MoW₂Nb, (010) thin film, slab thickness of about 9 Å, surface indexed in the ordered cell by rev-vdW-DF2 -> density of states within about 0.2 eV of the Fermi energy 0.696 states/eV per atom
hexagonal BiAu [No. 194], (10-10) face, thickness t = 7.9 Å by HSE06 (remark: doubtful) -> density of states within about 0.2 eV of the Fermi energy 0.240 states/eV per atom
tetragonal RhLaP [No. 109], (110) face, thickness t = 7.2 Å by vdW-DF-cx -> density of states within about 0.2 eV of the Fermi energy 0.493 states/eV per atom
monoclinic Mo₃Ta₄ [No. 12] by HSE06 -> density of states within about 0.2 eV of the Fermi energy 0.574 states/eV per atom